First-principles data

Calculations on BaMnSb2O8 (space group C2/m) with DFT-PBEsol yield a largest single-site spin moment (m_max) of 2.665 μB.

Calculations on KNiGaF6 (space group P312) (spins up-up-down) with DFT-r2SCAN yield a net magnetization of 0.07 μB per atom.

Calculations on cubic perovskite strontium titanate (+4.5% shear strain between [001] and [110]) with vdW-DF-C09 yield a harmonic mean of the directional hole effective masses of 1.206 m₀, a strain energy per atom of 9.193 meV atom⁻¹ and a σ_shear of 5.538 GPa.

Calculations on KRb5Ag2Br4 (space group C2/m) (-2.25% uniaxial strain along [100]) with DFT-r2SCAN (remark: doubtful) yield a harmonic mean of the directional hole effective masses of 1.515 m₀.

With DFT-PBE, we obtain for La5CoPb3 (space group P63/mcm) a formation energy of -0.50 eV atom⁻¹.

Calculations on YLu2Sc3Pd6 (space group Immm) (-0.5% uniaxial strain along [001]) with DFT-HSE06 yield a mean density of states in a window of roughly ±0.4 eV centred on E_F of 0.500 states/eV per atom, a strain energy per atom of 0.140 meV atom⁻¹ and a stress along the uniaxial loading direction (positive for tension) of -0.495 GPa.

Calculations on lithium hexafluorostannate (space group P321) (+1% biaxial strain in the (10-10) plane) with DFT-HSE06 (remark: doubtful) yield a harmonic mean of the directional hole effective masses of 9.130 m₀.

With optB88-vdW, we obtain for AgCuCdSiSe4 (space group I-4) a formation energy of -0.32 eV atom⁻¹.